Calculated properties

Within DFT-r2SCAN, Si dangling bond with two Si and one O back bonds near the Si(001)/HfO2 interface (0.4 Å into the Si from interface 1, the upper (001) face of Si against HfO2, total charge +1, reaction: among the atoms of Si-H + H in a bond of the channel, a step that breaks Si-H, Si-O and Si-H and forms Si-Si, Si-H, O-H and Hf-O) (remark: one path at one site in one model; a more direct path may be much lower; not checked against measurements) is found to have an energy of the transition state relative to the neutral dangling bond alone, H2 in the gas and a hole at the valence edge of Si of 0.62 eV.

a Si dangling bond (backed by two N and one O) near the interface of Si4O5N2 on Si(001) (1.9 Å into the amorphous Si4O5N2 from interface 1, total charge +1, reaction: Si-H + H on an anion → bare Si + H2) was studied in HISS (remark: one path at one site in one model; the bonds that change differ from those named; not checked against measurements), where its energy of the transition state relative to the neutral dangling bond alone, H2 in the gas and a hole at the valence edge of Si equals -0.15 eV and its energy of the final state relative to the neutral dangling bond alone, H2 in the gas and a hole at the valence edge of Si equals -1.35 eV.

Si dangling bond with two Si and one O back bonds near the Si(001)/Al2O3 interface (0.6 Å into the Si from interface 2, the lower (001) face of Si against Al2O3, total charge +1, reaction: Si-H + H on an anion → bare Si + H2) was studied in HISS (remark: one path at one site in one model; the same calculation in HSE06 missed its lab check), where its energy of the transition state relative to the neutral dangling bond alone, H2 in the gas and a hole at the valence edge of Si equals -0.10 eV and its energy of the final state relative to the neutral dangling bond alone, H2 in the gas and a hole at the valence edge of Si equals -0.38 eV.